At the r2SCAN meta-GGA level, a tetragonal RuZn3(100) slab in I4/mmm (3.7-Å-thick slab) shows a mean distance to the nearest neighbour of 2.481 Å, a distance between the film's outermost nuclei of 4.197 Å and a shortest distance between two atoms of 2.434 Å.
At the rVV10 level, an atomically thin sheet of monoclinic PbSnS2 in P2_1/c (3 monolayers) shows an electron affinity of 3.43 eV.